Within RPBE on r2SCAN geometries, amorphous W39Si23N38 with one added Zn atom (initial guess: largest voids, structure relaxed, mean across sites) (remark: not checked against measurements; a learned potential made the glass; an estimate, as the glass settled further at some sites; the glass settled further at some sites) is found to have a solution energy (against bulk Zn) of 0.42 eV.